{"formula": "Sc6SiS5", "sg": "C2/m", "case": "(0 1 0) slab, 5.5 Å thick", "xc": "EV93", "DOS near E_F (about ±0.2 eV) [states/eV per atom]": 0.437}
{"formula": "Hf3Ir2CuAl3", "sg": "P31m", "case": "platinum-on-iridium substitution (Pt(Ir)), 1 out of 6", "xc": "BEEF-vdW", "energy of substitution [eV]": -0.1}